{"formula": "Sc₄Co₂NiGa intermetallic", "sg": "R3̄m, No. 166", "xc": "r2SCAN", "density of states at the Fermi level [per eV per atom]": 0.39}
{"formula": "hafnium manganese silicide (Hf₃Mn₂Si₄)", "sg": "C2/m, No. 12", "xc": "r2SCAN", "density of states at the Fermi level [per eV per atom]": 0.49}